First-principles data

1. NiSi [Pnma], randomly placed Ga atoms on Si sites, 3.1 per 100 lattice sites, or 6% of the Si sites: r2SCAN on PBEsol geometries approximate relative contribution of nickel to the PDOS at EF 80 %, approximate relative contribution of silicon to the PDOS at EF 18 %, approximate relative contribution of gallium to the PDOS at EF 2 %